HSE06 predicts that CdNa2Te2 in Ibam has a calculated minimum direct band gap of 2.23 eV, a calculated band gap in the presence of spin-orbit coupling of 1.99 eV and a calculated direct gap Eg,dir with spin-orbit coupling included of 1.99 eV.
r²SCAN predicts that Zn6Cu6Mg in Immm has an intensity reflection coefficient at 450 nm of 73 %, an intensity reflection coefficient at 550 nm of 79 %, an intensity reflection coefficient at 633 nm of 77 % and an intensity reflection coefficient at 650 nm of 77 %.